Calculated properties

Compound; Case; Method; Remark; Result
crystalline ZnTe (F-43m) containing 6.25 As_Te impurities per hundred Te sites (1.1×10²¹ cm⁻³); periodic dopant array, charge state q = 0, cell fixed to the undoped r2SCAN+rVV10 lattice, no SOC; r²SCAN; not checked against measurements; "energy of the L-point electron valley measured from the conduction-band edge, without doping 0.355 eV; L-valley energy relative to the conduction band edge (doped minus undoped) 0.044 eV"
crystalline GaP (F-43m) containing 6.25 C_P impurities per hundred P sites (1.5×10²¹ cm⁻³); without spin-orbit coupling, periodic arrangement of neutral dopant atoms, undoped bulk r2SCAN cell dimensions; TASK on r2SCAN geometries; not checked against measurements; "energy of the L-point electron valley measured from the conduction-band edge, without doping 0.239 eV; L-valley energy relative to the conduction band edge (doped minus undoped) -0.081 eV; height of the zone-center valley above the bottom of the conduction band in the pure host 0.808 eV"
GaAs:Zr (F-43m, N_Zr = 6.9×10²⁰ cm⁻³, 3.12% of Ga sites); without spin-orbit coupling, periodic arrangement of neutral dopant atoms, undoped bulk r2SCAN cell dimensions; LAK on r2SCAN geometries; not checked against measurements; "energy of the L-point electron valley measured from the conduction-band edge, without doping 0.269 eV; L-valley energy relative to the conduction band edge (doped minus undoped) -0.002 eV"
GaAs (F-43m) at a substitutional Pb doping level of 3.4×10²⁰ cm⁻³ (Ga-site dopant fraction x = 1.56%); periodic array of neutral dopants, at the undoped r2SCAN lattice, no spin-orbit coupling; TASK on r2SCAN geometries; not checked against measurements; energy of the L-point electron valley measured from the conduction-band edge, without doping 0.338 eV